First-principles data

amorphous indium-gallium oxide (1:5 In:Ga), O atom (bonded to 3 Ga at 1.85 to 2.03 Å), defect-free, melt-quenched sample 2
functional: DFT-r2SCAN
remark: such values missed their lab check; a learned potential made the glass
quadrupole coupling C_Q of ¹⁷O: 5.62 MHz
field-gradient asymmetry η: 0.62

H-Si(111) surface with each top Si atom singly terminated, etch step (*Si)3Si• + CH3Cl(g) → (*Si)3SiCl + CH3(g) (the dangling bond taking Cl from CH3Cl), in-plane cell area of 1.15 nm²
functional: r2SCAN+rVV10
zero-point correction to the activation barrier (from the adsorbed state): -0.06 eV
zero-point correction to the transition-state energy (relative to the separated reactants): -0.05 eV
zero-point correction to the adsorption energy before reaction: 0.01 eV
zero-point correction to the reaction energy (from the separated reactants to the separated products): -0.17 eV

aqueous conversion of [Ga(NH3)5(H2O)]³⁺ (octahedral, singlet) to [Ga(NH3)5]³⁺ (trigonal bipyramidal, singlet), liquid water as the balancing species
functional: ωB97M-V/SMD//B3LYP-D4 with no outer waters
remark: not checked against measurements
standard Gibbs energy change at 25 °C: 16.6 kJ/mol

Fe (Im-3m, cubic), Mn_Fe at the 1/2⟨111⟩ screw dislocation, Burgers vector b = 1/2⟨111⟩, ξ = ⟨111⟩, linear defect density of 1 per 7.4 Å
functional: RPBE
remark: the same calculation in r2SCAN missed its lab check; the guest's moment changes sign between sites or methods; functionals differ widely in iron
binding energy to the dislocation (positive if they attract): 0.15 eV

C in place of one Si atom in the top plane of the Co/Si-terminated CoSi(100) surface
functional: BEEF-vdW on rescaled rev-vdW-DF2 geometries
remark: the same calculation in rev-vdW-DF2 missed its lab check on pure metals
segregation energy (from the like site 4.4 Å deep, negative if this site is favored): -1.37 eV

gaseous Mo(EtCp)2⁺, quartet, cation of: bis(ethylcyclopentadienyl)molybdenum
functional: ωB97M-V//ωB97X-D3(BJ)
electronic energy of the doublet relative to the quartet: 0.29 eV

C (Fd-3m), interstitial Si
functional: DFT-HSE06
remark: a lower state may be missing; not converged with the cell's size; this method missed its lab check on levels
zero phonon line (hole capture at charge -1): 2.93 eV
relaxation energy (hole capture at charge -1): 0.20 eV
mean phonon energy (hole capture at charge -1): 133 meV
lower bound on the Huang Rhys factor (hole capture at charge -1): 1.5
classical barrier to nonradiative capture (hole capture at charge -1): 9.37 eV
emission peak if radiative (hole capture at charge -1): 2.74 eV

the reaction C2H5* → CH3CH* + H* on Al-terminated Al3Ta(110)
functional: harmonic transition-state theory on r2SCAN+rVV10//rev-vdW-DF2
remark: the same calculation in rev-vdW-DF2 missed its lab check on barriers
log10 of the forward rate constant in s⁻¹ (200 °C): -2.6
log10 of the forward rate constant in s⁻¹ (300 °C): -0.1
log10 of the forward rate constant in s⁻¹ (400 °C): 1.8
log10 of the backward rate constant in s⁻¹ (300 °C, per site at unit coverages): 5.3

AlH3(N(CH3)3) surface species on Cu(111)
functional: r2SCAN+rVV10//rev-vdW-DF2
remark: the same calculation in rev-vdW-DF2 missed its lab check on binding energies
harmonic free energy of adsorption at 10 Pa (200 °C): -0.72 eV
harmonic free energy of adsorption at 10 Pa (300 °C): -0.46 eV
harmonic free energy of adsorption at 10 Pa (400 °C): -0.21 eV

NH2/NH-terminated amorphous Si3N4 (4.3 NH2/nm², 4.3 NH/nm²), reaction Mo(CO)6 → MoC6O6(NH2)* (in which the surface's Si-N bond parts, with what it took from the surface in brackets) at a full inhibitor layer of trichloro(propyl)silane (bound by Si(nPr)Cl3 + H* → SiC3H7Cl2* + HCl; 2.6 per nm²), less one molecule per cell,, 1.16 nm² surface unit cell, gas-phase pressure of 10 Pa
functional: transition-state theory on optB88-vdW//r2SCAN+rVV10
remark: not checked against measurements; from a constrained structure, not a true saddle; its edge-sharing tetrahedra may be unusually reactive; one patch of a glass that a learned potential made; the product can fall back, so it assumes a further step that takes 1 s; the slab has a lower form; with estimated vibrations
log10 of the net rate per site in s⁻¹, ignoring competing reactions (150 °C): -18.4
log10 of the net rate per site in s⁻¹, ignoring competing reactions (250 °C): -15.7
log10 of the net rate per site in s⁻¹, ignoring competing reactions (350 °C): -15.2

self-trapped holes (a peroxide at charge +2) in amorphous In2O3, on atoms within a few Å of an O site at the top of the valence band, originally bonded to In at 2.06 Å, In at 2.12 Å, In at 2.35 Å
functional: HISS
remark: a learned potential made the glass; not checked against measurements, and a related check on crystals missed; one site in one model
transition level below conduction band (+2/0): 1.14 eV
transition level above valence band (+2/0): 1.74 eV

α-TeO2, interstitial Li, Δμi = 0 for all elements, relative to the elemental phases
functional: rev-vdW-DF2 with HSE06 band edges
remark: a lower state may be missing; not checked against measurements
formation energy with Fermi level in mid gap: -2.04 eV
most stable charge with Fermi level in mid gap: 1 e